Calculated properties

## bare (0001)-oriented ruthenium surface, C atom (in C14H16Ru; bonded to 3 H and C; one of 2 alike) of reacted Ru(EtCp)2 (split into C14H16Ru (on Ru) and 2 × H (on Ru)), at a coverage of 0.99/nm²
r²SCAN ΔSCF on r²SCAN+rVV10 geometries results
remark: not checked against measurements; other products may be lower
initial-state part of the C 1s shift (relative to C bonded to 3 H and C in gaseous Ru(EtCp)2, after adding the adsorbate-free surface's work function): 1.54 eV